{"formula": "the gas-phase dissociative electron attachment e⁻ + WCl4(OH) → WCl4⁻ + OH", "xc": "PBE0-D3(BJ)//ωB97X-D3(BJ)", "remark": "not checked against measurements", "thermochemical onset at 0 K [eV]": 1.33}
{"formula": "gas-phase dissociative electron attachment e⁻ + Ta(CH2Ph)Cl4 → Ta(CH2Ph)Cl3 + Cl⁻", "xc": "r²SCAN-D4//ωB97X-D3(BJ)", "remark": "not checked against measurements", "thermochemical onset at 0 K [eV]": 0.31}
{"formula": "ion-pair production in the gas phase (e + C2F5CH2OH → CF3CF2CHOH⁺ + H⁻ + e)", "case": "parent molecule: 2,2,3,3,3-pentafluoro-1-propanol", "xc": "B2GP-PLYP-D3(BJ)//ωB97X-D3(BJ)", "remark": "not checked against measurements", "thermochemical onset at 0 K [eV]": 11.61}
{"formula": "dissociative ionization of gaseous SbO(OH)2 to SbO(OH)⁺ + OH + 2e⁻ by electron impact", "xc": "r²SCAN-D4//ωB97X-D3(BJ)", "remark": "not checked against measurements", "thermochemical onset at 0 K [eV]": 11.59}
{"formula": "gas-phase negative ion formation via e⁻ + PdF2 → PdF + F⁻", "xc": "B2GP-PLYP-D3(BJ)//ωB97X-D3(BJ)", "remark": "not checked against measurements; a ground state's spin is unsure", "thermochemical onset at 0 K [eV]": -0.42}
{"formula": "ion-pair production in the gas phase (e + AlF2Cl → AlFCl⁺ + F⁻ + e)", "xc": "CCSD(T)//ωB97X-D3(BJ)", "remark": "not checked against measurements", "thermochemical onset at 0 K [eV]": 11.53}
{"formula": "gas-phase dissociative ionization e⁻ + AsH2(iPr) → AsH(iPr) + H⁺ + 2 e⁻", "xc": "B2GP-PLYP-D3(BJ)//ωB97X-D3(BJ)", "remark": "not checked against measurements", "thermochemical onset at 0 K [eV]": 16.58}
{"formula": "gas-phase dissociative ionization e⁻ + Mo(NtBu)2(NMe2)2 → Mo(NtBu)2(NMe2)⁺ + NMe2 + 2 e⁻", "xc": "r²SCAN-D4//ωB97X-D3(BJ)", "remark": "not checked against measurements", "thermochemical onset at 0 K [eV]": 9.28}